Simulation summary

compound; space group; case; method; result
wurtzite gallium(III) nitride; P6₃mc, No. 186; magnesium–manganese defect pair (Mg_{Ga}–Mn_{Ga}), charge -1, spin 2, about Cs symmetry, nucleus: Mg with 4 N at 2.03 to 2.09 Å, part of the defect, 3.13 Å from the atom with the most spin; HSE06; "Voronoi spin population of the atom 0.001 electrons; Ns↑ − Ns↓ in the atom's PAW sphere 0.001 electrons"
BH₃* dissociation to BH₂* + H* at the (100) surface of rhodium; -; -; RPBE//rev-vdW-DF2; "forward activation barrier from the adsorbed reactant 0.06 eV; TS energy vs. gas-phase reactant -2.16 eV"